With r2SCAN with HSE06 band edges, we obtain for antimony on the tantalum site in B-Ta₂O₅ in C2/c, #15 (in the growth regime where the defect forms most readily) a formation energy with the Fermi level at midgap of -0.02 eV. With r2SCAN with HSE06 band edges, we obtain for fluorine on the oxygen site in Zn₂YLaAs₂O₂ in P4mm, #99 (in the growth regime where the defect forms most readily) (remark: further charges may be stable) a formation energy with the Fermi level at midgap of 0.36 eV. With r2SCAN+rVV10 with HSE06 band edges, we obtain for manganese on the cadmium site in ordered Hg₀.₂₅Cd₀.₇₅Cl₂ in R-3m, #166 (atomic chemical potentials pinned by the products of host decomposition) a formation energy with the Fermi level at midgap of 0.00 eV. Calculations on niobium on the zirconium site in ZrBaO₃ in R-3c, #167 (in the growth regime where the defect forms most readily) with r2SCAN with HSE06 band edges (remark: further charges may be stable) yield a formation energy with the Fermi level at midgap of -1.40 eV. With r2SCAN+rVV10 with HSE06 band edges, we obtain for silicon on the aluminum site in CH₁₀AlFN₂O₆P₂ in Cmcm, #63 (atomic chemical potentials pinned by the products of host decomposition) a formation energy with the Fermi level at midgap of 0.74 eV. Calculations on niobium on the titanium site in pseudobrookite Ti₂MgO₅ (in the growth regime where the defect forms most readily) with r2SCAN with HSE06 band edges (remark: further charges may be stable) yield a formation energy with the Fermi level at midgap of -1.39 eV. Calculations on a native indium interstitial in InScO₃ in R-3, #148 (in the growth regime where the defect forms most readily) with r2SCAN with HSE06 band edges (remark: further charges may be stable) yield a formation energy with the Fermi level at midgap of 1.33 eV. Calculations on Mn on Mg's site in MgHgTe2 in I-42d (in the growth that favours it most) with r2SCAN+rVV10 with HSE06 band edges yield a formation energy with the Fermi level at midgap of 0.04 eV.